Calculated properties

[RPBE//rev-vdW-DF2] reaction MoO(OH)* + H* → MoO* + H2O* on the Mo(111) surface (remark: the saddle is only one stage's, and another may be higher; DFT didn't follow the whole path): activation energy relative to the separately adsorbed reactants = 2.03 eV
[rev-vdW-DF2] reaction Ir(EtCp)* + H* → Ir* + EtCpH* on Ir(111), EtCpH: 1-ethylcyclopentadiene (remark: this method missed its lab check; the path may rise further; only an estimate, as no saddle converged): activation energy relative to the separately adsorbed reactants = 1.86 eV
[optB88-vdW//rev-vdW-DF2] the reaction HBr* + O* → OH* + Br* on Si-terminated Mo5Si3(110) (remark: the same calculation in rev-vdW-DF2 missed its lab check): activation energy relative to the separately adsorbed reactants = 0.06 eV
[optB88-vdW//rev-vdW-DF2] reaction CCCHCHCHO* + O* → CCCHCCHO* + OH* on the Cu(111) surface (remark: the same calculation in rev-vdW-DF2 missed its lab check): activation energy relative to the separately adsorbed reactants = 0.89 eV
[r²SCAN+rVV10//rev-vdW-DF2] reaction Ti(C2H5)(CH3)Cl2* + H* → Ti(CH3)Cl2* + C2H6* on Al-terminated Al3Ti(110) (remark: the same calculation in rev-vdW-DF2 missed its lab check): activation energy relative to the separately adsorbed reactants = 0.87 eV
[RPBE//rev-vdW-DF2] Langmuir–Hinshelwood step Ir(CH2CHCH2)* + H* → Ir* + CH3CHCH2* on the Al/Ir-terminated (110) face of IrAl (remark: a much lower path may exist): activation energy relative to the separately adsorbed reactants = 1.65 eV
[RPBE//rev-vdW-DF2] elementary step cyclo[C(C(CH3)2)CHCHC(CH3)CHCH]* + O* -> cyclo[C(C(CH2)(CH3))CHCHC(CH3)CHCH]* + OH* on the Ru(10-11) surface: activation energy relative to the separately adsorbed reactants = 1.37 eV
[RPBE//rev-vdW-DF2] the reaction WO2Cl2* + SiH3* → WO2Cl* + SiH3Cl* on Si-terminated tetragonal WSi2(112): activation energy relative to the separately adsorbed reactants = 1.20 eV
[r²SCAN+rVV10//rev-vdW-DF2] reaction Ni(Me-amd)* + H* → Ni* + HMe-amd* on Ni/Si-terminated NiSi(111), HMe-amd: N,N'-dimethylacetamidine, Me-amd: N,N'-dimethylacetamidinate (remark: the same calculation in rev-vdW-DF2 missed its lab check; the saddle is only one stage's, and another may be higher; DFT didn't follow the whole path): activation energy relative to the separately adsorbed reactants = 1.58 eV
[rev-vdW-DF2] formation of TiCpCl2* and AlH(CH3)2Cl* from TiCpCl3* and AlH(CH3)2* on the Al-terminated γ-TiAl(110) slab (remark: this method missed its lab check; DFT didn't follow the whole path): activation energy relative to the separately adsorbed reactants = 0.42 eV
[RPBE//rev-vdW-DF2] reaction Mo(N(CH3)2)3(NH)* + H* → Mo(N(CH3)2)2(NH)* + HN(CH3)2* on Mo/N-terminated β-Mo2N(001) (remark: the saddle is only one stage's, and another may be higher; DFT didn't follow the whole path): activation energy relative to the separately adsorbed reactants = 1.35 eV
[RPBE//rev-vdW-DF2] reaction Ni(Me-amd)* + H* → Ni* + HMe-amd* on Ni-terminated δ-Ni2Si(100) (axes b < a < c), HMe-amd: N,N'-dimethylacetamidine, Me-amd: N,N'-dimethylacetamidinate (remark: the saddle is only one stage's, and another may be higher; DFT didn't follow the whole path): activation energy relative to the separately adsorbed reactants = 0.72 eV